DFT results

With r2SCAN, we obtain for the (1 0 0) face of tetragonal AmOCl (americium oxychloride) [P4/nmm] (9.9 Å thick) (remark: doubtful: it includes the strain energy of another functional's geometry) a specific surface energy of 0.80 J/m². With r2SCAN+rVV10, we obtain for a neutral Li interstitial in CsAgPbF6 [P312] (27-atom cell) a net spin magnetisation per cell of 1 μB and a maximum spin magnetic moment on a single atom of 0.194 μB. With HSE06, we obtain for the (010) surface of Sc2AlNbO7 [Cm] (13.3 Å film) a calculated band gap of 5.44 eV. Calculations on Al substituting for Ru in SrRuO3 [I4/mcm] (25% Al) with PBEsol+SOC yield a density of states within about 0.4 eV of the Fermi energy of 0.436 states/eV per atom, a net spin magnetisation per cell of 5.179 μB, a maximum spin magnetic moment on a single atom of 1.383 μB and a max. abs. orbital moment on a single atom of 0.075 μB. With PBEsol, we obtain for a neutral Pt vacancy in tetragonal Cr2NPtW [P4/mmm] (simulation box of 40 atoms) a density of states within about 0.4 eV of the Fermi energy of 0.878 states/eV per atom, a net spin magnetisation per cell of 0.000 μB and a maximum spin magnetic moment on a single atom of 1.567 μB. With r2SCAN+D3(BJ)+SOC, we obtain for trigonal B2C8HgN8 [P-3m1] an E_f of 0.33 eV per atom. Calculations on the (010) surface of YO2 [C2/m] (7.4 Å film) with PBEsol yield a specific surface energy of 1.38 J/m². Calculations on a neutral Cu vacancy (next to 3 Ag, 5 Co and 4 Cu) in monoclinic Ag2Co3Cu3 [Cm] (simulation box of 24 atoms) with PBEsol yield a density of states within about 0.4 eV of the Fermi energy of 1.103 states/eV per atom, a degree of spin polarisation around EF of -68.96 %, a net spin magnetisation per cell of 15.03 μB and a maximum spin magnetic moment on a single atom of 1.715 μB. With r2SCAN+SOC, we obtain for a neutral W vacancy in tetragonal Al2MoW [P4mm] (vs. pure elements, 32 atoms/cell) a defect formation enthalpy ΔHf of 2.67 eV. With r2SCAN, we obtain for orthorhombic NbTaW7 [Fmm2] a volumetric mass density of 17.62 g/cm3, a ⟨dNN⟩ of 2.737 Å, a cell length a of 3.195 Å, a b-axis length of 13.57 Å, a unit cell dimension c of 13.57 Å and an average distance d_avg from W to the 8 nearest atoms of 2.764 Å. Calculations on Co2Ni2Cu3 [R3m] with r2SCAN yield an E_f of 0.05 eV per atom. Calculations on a neutral Mo-on-Re antisite defect (next to 6 S) in monoclinic MoReS3Se [Cm] (vs. pure elements, 24 atoms/cell) with PET-MAD-S 1.6 (machine-learned potential) (remark: doubtful: it includes the strain energy of another functional's geometry) yield a defect formation enthalpy ΔHf of -2.08 eV. With HSE06, we obtain for a neutral As vacancy (next to 3 Al and 1 In) in orthorhombic Al3As4In [I2_12_12_1] (simulation box of 32 atoms) a calculated largest gap near EF of 0.680 eV and a calculated HOMO-LUMO gap of 0.000 eV. Calculations on ScHfN [P3m1] with r2SCAN yield a density of states within about 0.4 eV of the Fermi energy of 0.659 states/eV per atom. Calculations on the gamma-cesium lead triiodide(0 0 1) surface [Pnma] (8.8 Å thick) with LDA yield a calculated minimum direct energy gap of 2.580 eV. Calculations on the (1 1 0) face of cubic LiI (lithium iodide) [Fm-3m] (6.3 Å thick) with evGW0@r2SCAN yield a calculated minimum direct energy gap of 6.205 eV. Experimentally, bulk LiI (NaCl structure, Fm-3m) has a band gap of 6.1 eV. With LDA, we obtain for ZrTi2NiSi4 [Pm] a density of states within about 0.4 eV of the Fermi energy of 0.604 states/eV per atom. With PET-OMat-S (machine-learned potential), we obtain for a Na dopant on a Ge site (site 1 of 2) in trigonal GePt2 [P31m] (1 in every 9 substituted) an energy of substitution of 1.72 eV. With r2SCAN+rVV10, we obtain for a neutral Hg vacancy in Tl2HgSiTe4 [I-42m] (32-atom cell) (remark: doubtful: the moment doesn't fit the electron count, so bands are partly filled on this k-mesh) a net spin magnetisation per cell of 1.132 μB and a maximum spin magnetic moment on a single atom of 0.114 μB. With HSE06, we obtain for a neutral O vacancy (site 2 of 4) in Al2V2O7 [C2/c] (44-atom cell, from the pure elements) (remark: doubtful: it includes the strain energy of another functional's geometry) a defect formation enthalpy ΔHf of 6.08 eV. Calculations on the tetragonal CaGaZn3(1 0 0) surface [I4mm] (6.3 Å thick) with WC (remark: doubtful: it includes the strain energy of another functional's geometry) yield a specific surface energy of 1.30 J/m². With PBEsol, we obtain for tetragonal P4Sc5Se [I4/m] a density of states within about 0.4 eV of the Fermi energy of 0.207 states/eV per atom. Calculations on orthorhombic InNi2Sn [Pmm2] with BEEF-vdW yield a density of states within about 0.4 eV of the Fermi energy of 0.510 states/eV per atom. Calculations on monoclinic As2Ga6NP3 [Pm] with r2SCAN yield a calculated HOMO-LUMO gap of 0.000 eV. Calculations on a neutral Sr vacancy (8-fold site) in monoclinic Cr2O8Sr3 [C2] (vs. pure elements, 26 atoms/cell) with r2SCAN+rVV10 (remark: doubtful: it includes the strain energy of another functional's geometry) yield a defect formation enthalpy ΔHf of 6.26 eV. Calculations on a Cl dopant on a S site (4-fold site) in rhombohedral S8Zr5 [R-3m] (1 in every 32 substituted) with PBEsol (remark: doubtful) yield an energy of substitution of 0.36 eV. Calculations on Rh substituting for Ti in anatase TiO2 [I41/amd] (1 in 10) with vdW-DF2 yield an energy of substitution of 8.28 eV. Calculations on As substituting for Se (next to 1 Nb and 2 Ti) in a sheet of Nb2TiSe6 (1 in 18) with HSE06 (remark: doubtful: it includes the strain energy of another functional's geometry) yield an energy of substitution of 1.11 eV. Calculations on the cubic CrH6K3(1 1 0) surface [Fm-3m] (11.9 Å thick) with r2SCAN yield an electron affinity (EA) of 1.27 eV. With r2SCAN, we obtain for a neutral Pt vacancy (site 1 of 2) in triclinic In4Pd5Pt4 [P-1] (simulation box of 26 atoms) a mean outward NN displacement Δr around the defect of -0.039 Å and a maximum host-atom displacement Δr_max of 0.250 Å. Calculations on a neutral Ni vacancy in tetragonal Al4Ni [I4/mmm] (simulation box of 45 atoms) with HSE12s (remark: doubtful) yield a density of states within about 0.4 eV of the Fermi energy of 0.315 states/eV per atom. With HSE06, we obtain for orthorhombic Al12GaHf8Zn11 [Fmmm] (remark: doubtful: the average over energy may be far from the value at the Fermi level itself, and can even change the other way) a density of states within about 0.4 eV of the Fermi energy of 0.234 states/eV per atom.